crystal; case; functional; remark; result
substitutional Ga on Ge or Si sites at the Si0.5Ge0.5/Ge(001) interface; 1.55×10¹⁴ per cm²; r2SCAN; the alloy is an ordered stand-in; "ΔE vs. main interface site (Ge site, Ge interior) -0.03 eV; E(Ge site, 6th atomic layer of Ge) − E(main interface site) -0.02 eV; E(Ge site, 3rd atomic layer of Ge) − E(main interface site) 0.00 eV; relative energy (Ge site in the 2nd Ge atomic layer vs. main interface site) 0.01 eV; energy with respect to the main interfacial site when replacing Ge in the first atomic layer of germanium 0.06 eV; E(Ge site, 1st atomic layer of Si0.5Ge0.5) − E(main interface site) 0.08 eV"
Bi(01-12)/monolayer SnS contact; -; r2SCAN+rVV10; -; "work per unit area to rigidly separate the interface 0.413 J/m²; interfacial spacing 3.211 Å; contact work function 4.062 eV; change in vacuum level upon adsorption of the 2D material -0.003 eV"